{"formula": "amorphous Si37Ge11Se39Te13", "xc": "r2SCAN+rVV10", "remark": "a learned potential made the glass", "density [g/cc]": 3.783, "Young's modulus [GPa]": 26.5, "mean coordination number ⟨r⟩": 2.94, "bond length (mean) [Å]": 2.393, "E_form [eV/atom]": -0.174}
{"formula": "a-Ge0.1Te0.9Ox", "xc": "r2SCAN+rVV10", "remark": "a learned potential made the glass", "density [g/cc]": 5.546, "Young's modulus [GPa]": 47.4, "average coordination number of the cations": 4.16, "bond length (mean) [Å]": 1.948, "E_form [eV/atom]": -1.14}
{"formula": "amorphous hafnium lanthanum aluminum oxynitride (La/(Hf+La+Al) = 0.22, Al/(Hf+La+Al) = 0.11, N/(N+O) = 0.42)", "xc": "r2SCAN+rVV10", "remark": "a learned potential made the glass", "density [g/cc]": 8.263, "Young's modulus [GPa]": 126, "average coordination number of the cations": 5.69, "bond length (mean) [Å]": 2.199, "E_form [eV/atom]": -2.80}
{"formula": "a-Al0.72Sr0.17Si0.11O1.47", "xc": "r2SCAN+rVV10", "remark": "a learned potential made the glass", "density [g/cc]": 3.252, "Young's modulus [GPa]": 107, "average coordination number of the cations": 4.75, "bond length (mean) [Å]": 1.976, "E_form [eV/atom]": -3.23}
{"formula": "a-Si0.58Al0.33Ca0.09O1.75", "xc": "r2SCAN+rVV10", "remark": "a learned potential made the glass", "density [g/cc]": 2.531, "Young's modulus [GPa]": 78.9, "average coordination number of the cations": 4.24, "bond length (mean) [Å]": 1.771, "E_form [eV/atom]": -3.06}
{"formula": "a-Se0.83Si0.17", "xc": "a learned potential", "density [g/cc]": 3.599, "total atom concentration [atoms/nm³]": 30.82, "average coordination": 2.342}
{"formula": "a-Ta0.76Ti0.24O2.38", "xc": "r2SCAN+rVV10", "remark": "a learned potential made the glass", "density [g/cc]": 6.909, "Young's modulus [GPa]": 98.7, "average coordination number of the cations": 5.63, "bond length (mean) [Å]": 1.951, "E_form [eV/atom]": -3.08}
{"formula": "amorphous B2O3–SiO2–ZnO (37 mol% B2O3, 43.8 mol% SiO2, 19.2 mol% ZnO)", "xc": "r2SCAN+rVV10", "remark": "a learned potential made the glass", "density [g/cc]": 2.382, "Young's modulus [GPa]": 40.8, "average coordination number of the cations": 3.46, "bond length (mean) [Å]": 1.554, "E_form [eV/atom]": -2.56}
{"formula": "a-Ta0.75Nb0.15Al0.1O2.4", "xc": "r2SCAN+rVV10", "remark": "a learned potential made the glass", "density [g/cc]": 6.739, "Young's modulus [GPa]": 89.6, "average coordination number of the cations": 5.50, "bond length (mean) [Å]": 1.949, "E_form [eV/atom]": -3.01}
{"formula": "amorphous Si93Zr7 oxynitride with 87% N", "xc": "r2SCAN+rVV10", "remark": "a learned potential made the glass", "density [g/cc]": 3.179, "Young's modulus [GPa]": 224, "average coordination number of the cations": 4.15, "bond length (mean) [Å]": 1.778, "E_form [eV/atom]": -1.32}
{"formula": "a-Se0.68Ge0.17Te0.15", "xc": "r2SCAN+rVV10", "remark": "a learned potential made the glass", "density [g/cc]": 4.489, "Young's modulus [GPa]": 14.6, "mean coordination number ⟨r⟩": 2.39, "bond length (mean) [Å]": 2.436, "E_form [eV/atom]": -0.0667}
{"formula": "amorphous In55Ga19Sn15Zn11 oxide", "xc": "r2SCAN+rVV10", "remark": "a learned potential made the glass", "density [g/cc]": 6.455, "Young's modulus [GPa]": 112, "average coordination number of the cations": 5.37, "bond length (mean) [Å]": 2.089, "E_form [eV/atom]": -1.80}
{"formula": "W0.62Mo0.38 metallic glass", "xc": "r2SCAN", "remark": "a learned potential made the glass", "density [g/cc]": 15.29, "mean coordination number ⟨r⟩": 12.8, "bond length (mean) [Å]": 2.886, "E_form [eV/atom]": 0.399}
{"formula": "a-In0.54Sn0.3Zn0.16Ox", "xc": "r2SCAN+rVV10", "remark": "a learned potential made the glass", "density [g/cc]": 6.615, "Young's modulus [GPa]": 114, "average coordination number of the cations": 5.53, "bond length (mean) [Å]": 2.109, "E_form [eV/atom]": -1.75}
{"formula": "a-Al0.7Nb0.24La0.06O1.74", "xc": "r2SCAN+rVV10", "remark": "a learned potential made the glass", "density [g/cc]": 3.900, "Young's modulus [GPa]": 115, "average coordination number of the cations": 5.01, "bond length (mean) [Å]": 1.919, "E_form [eV/atom]": -3.15}
{"formula": "amorphous La57Ti27Hf11Ta5 oxide", "xc": "r2SCAN+rVV10", "remark": "a learned potential made the glass", "density [g/cc]": 6.172, "Young's modulus [GPa]": 97.0, "average coordination number of the cations": 6.53, "bond length (mean) [Å]": 2.310, "E_form [eV/atom]": -3.64}
{"formula": "amorphous Zr85Hf15 oxynitride with 33% N", "xc": "r2SCAN+rVV10", "remark": "a learned potential made the glass", "density [g/cc]": 6.199, "Young's modulus [GPa]": 150, "average coordination number of the cations": 6.16, "bond length (mean) [Å]": 2.154, "E_form [eV/atom]": -2.96}
{"formula": "amorphous hafnium aluminum scandium zirconium oxynitride (Al/(Hf+Al+Sc+Zr) = 0.23, Sc/(Hf+Al+Sc+Zr) = 0.18, Zr/(Hf+Al+Sc+Zr) = 0.08, N/(N+O) = 0.43)", "xc": "r2SCAN+rVV10", "remark": "a learned potential made the glass", "density [g/cc]": 7.399, "Young's modulus [GPa]": 165, "average coordination number of the cations": 5.49, "bond length (mean) [Å]": 2.085, "E_form [eV/atom]": -2.73}
{"formula": "a-Hf0.33Al0.3Y0.24Ta0.13O1.79", "xc": "r2SCAN+rVV10", "remark": "a learned potential made the glass", "density [g/cc]": 6.756, "Young's modulus [GPa]": 139, "average coordination number of the cations": 5.90, "bond length (mean) [Å]": 2.085, "E_form [eV/atom]": -3.53}
{"formula": "amorphous Sn73Zr27 oxide", "xc": "r2SCAN+rVV10", "remark": "a learned potential made the glass", "density [g/cc]": 6.103, "Young's modulus [GPa]": 129, "average coordination number of the cations": 6.01, "bond length (mean) [Å]": 2.089, "E_form [eV/atom]": -2.24}
{"formula": "a-Hf0.68Si0.32O2", "xc": "r2SCAN+rVV10", "remark": "a learned potential made the glass", "density [g/cc]": 7.029, "Young's modulus [GPa]": 119, "average coordination number of the cations": 5.50, "bond length (mean) [Å]": 1.988, "E_form [eV/atom]": -3.45}
{"formula": "a-S0.376As0.34Se0.284", "xc": "a learned potential", "density [g/cc]": 3.473, "total atom concentration [atoms/nm³]": 34.88, "average coordination": 2.338}
{"formula": "a-Se0.71As0.16Ge0.13", "xc": "r2SCAN+rVV10", "remark": "a learned potential made the glass", "density [g/cc]": 4.280, "Young's modulus [GPa]": 13.9, "mean coordination number ⟨r⟩": 2.42, "bond length (mean) [Å]": 2.394, "E_form [eV/atom]": -0.0879}
{"formula": "Fe0.55Co0.23Ni0.11Zr0.11 metallic glass", "xc": "r2SCAN", "remark": "a learned potential made the glass", "density [g/cc]": 7.923, "mean coordination number ⟨r⟩": 12.6, "bond length (mean) [Å]": 2.640, "E_form [eV/atom]": 0.00617}
{"formula": "amorphous Ni60Co23B17", "xc": "r2SCAN", "remark": "a learned potential made the glass", "density [g/cc]": 8.483, "mean coordination number ⟨r⟩": 11.9, "bond length (mean) [Å]": 2.397, "E_form [eV/atom]": 0.000699}
{"formula": "amorphous Hf80Al20 oxide", "xc": "r2SCAN+rVV10", "remark": "a learned potential made the glass", "density [g/cc]": 8.517, "Young's modulus [GPa]": 156, "average coordination number of the cations": 6.11, "bond length (mean) [Å]": 2.062, "E_form [eV/atom]": -3.63}
{"formula": "amorphous Sb50S25Se25", "xc": "r2SCAN+rVV10", "remark": "a learned potential made the glass", "density [g/cc]": 4.968, "Young's modulus [GPa]": 21.9, "mean coordination number ⟨r⟩": 2.63, "bond length (mean) [Å]": 2.640, "E_form [eV/atom]": -0.134}
{"formula": "Ni0.44Fe0.29Zr0.15P0.12 metallic glass", "xc": "r2SCAN", "remark": "a learned potential made the glass", "density [g/cc]": 7.694, "mean coordination number ⟨r⟩": 12.0, "bond length (mean) [Å]": 2.612, "E_form [eV/atom]": -0.290}
{"formula": "a-Ti0.49La0.25Zr0.14Nb0.12O1.94", "xc": "r2SCAN+rVV10", "remark": "a learned potential made the glass", "density [g/cc]": 4.947, "Young's modulus [GPa]": 98.1, "average coordination number of the cations": 6.25, "bond length (mean) [Å]": 2.152, "E_form [eV/atom]": -3.45}
{"formula": "a-Si0.69La0.25Zn0.06O1.81", "xc": "r2SCAN+rVV10", "remark": "a learned potential made the glass", "density [g/cc]": 3.607, "Young's modulus [GPa]": 64.9, "average coordination number of the cations": 4.74, "bond length (mean) [Å]": 1.982, "E_form [eV/atom]": -3.12}
{"formula": "Ni0.38Co0.3Fe0.2B0.12 metallic glass", "xc": "r2SCAN", "remark": "a learned potential made the glass", "density [g/cc]": 8.346, "mean coordination number ⟨r⟩": 12.2, "bond length (mean) [Å]": 2.452, "E_form [eV/atom]": 0.0277}
{"formula": "amorphous Hf49Ge36Al15 oxide", "xc": "r2SCAN+rVV10", "remark": "a learned potential made the glass", "density [g/cc]": 6.708, "Young's modulus [GPa]": 118, "average coordination number of the cations": 5.42, "bond length (mean) [Å]": 1.971, "E_form [eV/atom]": -2.90}